[r2SCAN] Hf3Rh2In3 (P31m): lattice constant a = 7.420 Å, lattice constant c = 3.286 Å